DFT results

Q: What does a mean-field microkinetic model on RPBE//rev-vdW-DF2 (worse than guessing on published processes) give for Mo growth on the Mo(110) surface by thermal ALD with Mo(acac)3/NH3/H2 cycles (doses: 10 Pa for 2 s then 100 Pa for 10 s then 100 Pa for 10 s, with 5 s purges, acac: acetylacetonate) (remark: this model missed its lab check; the precursor already loosens a ligand as it lands; the model has no sink for the precursor's carbon, so any that stays limits growth; no growth of Mo, with solid C favoured; that may be false, as this functional puts deposition too far uphill)?
A: The net growth per cycle of molybdenum at a deposition temperature of 300 °C is 0.00 atoms/nm².